## Ta4Ti3 (No. 191)
hybrid DFT (HSE06) results
remark: doubtful: it includes the strain energy of another functional's geometry
formation energy from the elements: 0.17 eV per atom

## V2WSi6 (C222)
DFT (PBEsol) results
formation energy from the elements: -0.54 eV per atom

## In4AuSbAs4 (Imm2)
DFT (PBEsol) results
formation energy from the elements: -0.06 eV per atom

## Sc3RuGa2Al3 (No. 189)
DFT (PBEsol) results
formation energy from the elements: -0.68 eV per atom

## SrGe2Cl6 (No. 12)
DFT (r2SCAN) results
remark: doubtful: it includes the strain energy of another functional's geometry
formation energy from the elements: -1.45 eV per atom

## Hf2AlN (No. 166)
DFT (r2SCAN) results
formation energy from the elements: -1.10 eV per atom

## CaCu2Si (No. 166)
PET-MAD-S 1.6 (machine-learned potential) results
formation energy from the elements: -0.35 eV per atom

## TiRuNiZn (No. 47)
optPBE-vdW results
formation energy from the elements: -0.44 eV per atom

## Be2Ge2P3Sb (No. 5)
PBEsol+SOC results
formation energy from the elements: -0.16 eV per atom

## MgMn3Se3Te (No. 156)
MACE-MPA-0 (machine-learned potential) results
remark: not the ground state
formation energy from the elements: -0.56 eV per atom

## Ti2MoC2Si (No. 156)
DFT (r2SCAN) results
formation energy from the elements: -0.66 eV per atom

## Ti5Ga (Cmmm)
AM05 results
formation energy from the elements: -0.22 eV per atom

## RbAsH2 (No. 44)
RPA@r²SCAN results
remark: doubtful: it includes the strain energy of another functional's geometry
formation energy from the elements: -0.27 eV per atom

## LiMgP (No. 186)
PET-OMat-S (machine-learned potential) results
formation energy from the elements: -0.69 eV per atom

## SrInAgSe3 (No. 63)
r²SCAN+D3(BJ) results
formation energy from the elements: -1.04 eV per atom

## Ga3AlAsSb2P (No. 6)
r²SCAN+SOC results
formation energy from the elements: -0.36 eV per atom